{"compound": "4H-carborundum", "system": "complex of silicon-site scandium and antisite silicon on the carbon sublattice, 4H polytype, charge 0, spin 1/2, on the quasi-cubic site of C and the quasi-cubic site of Si, about C3v symmetry, nucleus: C with 4 Si at 1.87 to 1.90 Å, 3.22 Å from the atom with the most spin, mean of 3 alike", "method": "r2SCAN on HSE06 geometries", "remark": "in a test radical the isotropic part was over 25% off the all-electron value", "isotropic ¹³C hyperfine coupling a [MHz]": 14.8, "axial ¹³C hyperfine coupling b (A∥ = a + 2b) [MHz]": 3.68}
{"compound": "cubic diamond (carbon)", "system": "gold on a lattice site, charge -1, spin 1, about C3v symmetry, nucleus: C with 4 C at 1.47 to 1.56 Å, 2.66 Å from the atom with the most spin, mean of 3 alike", "method": "hybrid DFT (HSE06)", "isotropic ¹³C hyperfine coupling a [MHz]": -8.06, "axial ¹³C hyperfine coupling b (A∥ = a + 2b) [MHz]": 0.34, "net spin on the atom (in its Voronoi cell) [electrons]": -0.007, "net s spin on the atom (in its PAW sphere) [electrons]": -0.003, "net p spin on the atom (in its PAW sphere) [electrons]": -0.010}